Calculated properties

the gas-phase reaction Ti(C5Me5)(NEtMe)3 → Ti(C5Me5)(NEtMe)2 + NEtMe was studied in a collision-limit estimate on ωB97M-V//PBE0-D3(BJ) (remark: not checked against measurements), where its upper limit of log10 k∞ (k∞ in s⁻¹) at 200 °C equals -5.7, its upper limit of log10 k∞ (k∞ in s⁻¹) at 300 °C equals -0.9 and its upper limit of log10 k∞ (k∞ in s⁻¹) at 400 °C equals 2.3. Within a collision-limit estimate on r2SCAN-D4//PBE0-D3(BJ), the gas-phase reaction GaEt3(thf) → GaEt3 + THF (thf: tetrahydrofuran) (remark: not checked against measurements) is found to have an upper limit of log10 k∞ (k∞ in s⁻¹) at 200 °C of 12.0. the gas-phase reaction SiPh4 → SiPh3 + Ph was studied in a collision-limit estimate on ωB97M-V//PBE0-D3(BJ) (remark: not checked against measurements), where its upper limit of log10 k∞ (k∞ in s⁻¹) at 200 °C equals -27.0, its upper limit of log10 k∞ (k∞ in s⁻¹) at 300 °C equals -18.6 and its upper limit of log10 k∞ (k∞ in s⁻¹) at 400 °C equals -12.8. Within a collision-limit estimate on ωB97M-V//PBE0-D3(BJ), the gas-phase reaction MoCl5(NHtBu) → MoCl5 + NHtBu (remark: not checked against measurements; unsure, as CCSD(T) disagrees) is found to have an upper limit of log10 k∞ (k∞ in s⁻¹) at 200 °C of 7.5, an upper limit of log10 k∞ (k∞ in s⁻¹) at 300 °C of 9.7 and an upper limit of log10 k∞ (k∞ in s⁻¹) at 400 °C of 11.3. Within a collision-limit estimate on r2SCAN-D4//PBE0-D3(BJ), the gas-phase reaction LaCl2(OSiMe3) → LaCl2 + OSiMe3 (remark: not checked against measurements) is found to have an upper limit of log10 k∞ (k∞ in s⁻¹) at 200 °C of -40.8, an upper limit of log10 k∞ (k∞ in s⁻¹) at 300 °C of -30.3 and an upper limit of log10 k∞ (k∞ in s⁻¹) at 400 °C of -23.0. Within a collision-limit estimate on ωB97M(2)//PBE0-D3(BJ), the gas-phase reaction Se(NMe2)2 → Se(NMe2) + NMe2 (remark: not checked against measurements) is found to have an upper limit of log10 k∞ (k∞ in s⁻¹) at 200 °C of -0.4, an upper limit of log10 k∞ (k∞ in s⁻¹) at 300 °C of 3.1 and an upper limit of log10 k∞ (k∞ in s⁻¹) at 400 °C of 5.6. the gas-phase reaction Hf(NHtBu)(OMe)3 → Hf(OMe)3 + NHtBu was studied in a collision-limit estimate on ωB97M(2)//PBE0-D3(BJ) (remark: not checked against measurements), where its upper limit of log10 k∞ (k∞ in s⁻¹) at 200 °C equals -23.9, its upper limit of log10 k∞ (k∞ in s⁻¹) at 300 °C equals -15.9 and its upper limit of log10 k∞ (k∞ in s⁻¹) at 400 °C equals -10.3. Within a collision-limit estimate on PBE0-D3(BJ), the gas-phase reaction Pd(tfac)2 → Pd(tfac) + tfac (tfac: trifluoroacetylacetonato) (remark: not checked against measurements) is found to have an upper limit of log10 k∞ (k∞ in s⁻¹) at 200 °C of -14.9, an upper limit of log10 k∞ (k∞ in s⁻¹) at 300 °C of -8.4 and an upper limit of log10 k∞ (k∞ in s⁻¹) at 400 °C of -3.8. the gas-phase reaction GeCl2(NH2Me) → GeCl2 + MeNH2 was studied in a collision-limit estimate on PBE0-D3(BJ) (remark: not checked against measurements), where its upper limit of log10 k∞ (k∞ in s⁻¹) at 200 °C equals 6.2, its upper limit of log10 k∞ (k∞ in s⁻¹) at 300 °C equals 8.2 and its upper limit of log10 k∞ (k∞ in s⁻¹) at 400 °C equals 9.6. Within a collision-limit estimate on ωB97M-V//PBE0-D3(BJ), the gas-phase reaction Al(NH2)2(NMe2) → Al(NH2)2 + NMe2 (remark: not checked against measurements) is found to have an upper limit of log10 k∞ (k∞ in s⁻¹) at 200 °C of -24.3, an upper limit of log10 k∞ (k∞ in s⁻¹) at 300 °C of -16.8 and an upper limit of log10 k∞ (k∞ in s⁻¹) at 400 °C of -11.5. the gas-phase reaction BMe3(NHMe2) → BMe3 + HNMe2 was studied in a collision-limit estimate on ωB97M(2)//PBE0-D3(BJ) (remark: not checked against measurements), where its upper limit of log10 k∞ (k∞ in s⁻¹) at 200 °C equals 10.9 and its upper limit of log10 k∞ (k∞ in s⁻¹) at 300 °C equals 12.4. the gas-phase reaction GeH2Br2 → GeHBr2 + H was studied in a collision-limit estimate on r2SCAN-D4//PBE0-D3(BJ) (remark: not checked against measurements), where its upper limit of log10 k∞ (k∞ in s⁻¹) at 200 °C equals -17.5, its upper limit of log10 k∞ (k∞ in s⁻¹) at 300 °C equals -11.5 and its upper limit of log10 k∞ (k∞ in s⁻¹) at 400 °C equals -7.2. the gas-phase reaction CoCl2(NH3) → CoCl2 + NH3 was studied in a collision-limit estimate on ωB97M(2)//PBE0-D3(BJ) (remark: not checked against measurements), where its upper limit of log10 k∞ (k∞ in s⁻¹) at 200 °C equals 4.4, its upper limit of log10 k∞ (k∞ in s⁻¹) at 300 °C equals 6.4 and its upper limit of log10 k∞ (k∞ in s⁻¹) at 400 °C equals 7.8. the gas-phase reaction In(CH2SiMe3)Cl2 → InCl2 + CH2SiMe3 was studied in a collision-limit estimate on PBE0-D3(BJ) (remark: not checked against measurements), where its upper limit of log10 k∞ (k∞ in s⁻¹) at 200 °C equals -8.9, its upper limit of log10 k∞ (k∞ in s⁻¹) at 300 °C equals -3.8 and its upper limit of log10 k∞ (k∞ in s⁻¹) at 400 °C equals -0.3. Within a collision-limit estimate on PBE0-D3(BJ), the gas-phase reaction SnF(OH)3 → Sn(OH)3 + F (remark: not checked against measurements) is found to have an upper limit of log10 k∞ (k∞ in s⁻¹) at 200 °C of -33.3, an upper limit of log10 k∞ (k∞ in s⁻¹) at 300 °C of -24.6 and an upper limit of log10 k∞ (k∞ in s⁻¹) at 400 °C of -18.5. Within a collision-limit estimate on ωB97M-V//PBE0-D3(BJ), the gas-phase reaction W(OEt)5 → W(OEt)4 + OEt (remark: not checked against measurements) is found to have an upper limit of log10 k∞ (k∞ in s⁻¹) at 200 °C of -14.3, an upper limit of log10 k∞ (k∞ in s⁻¹) at 300 °C of -8.4 and an upper limit of log10 k∞ (k∞ in s⁻¹) at 400 °C of -4.2.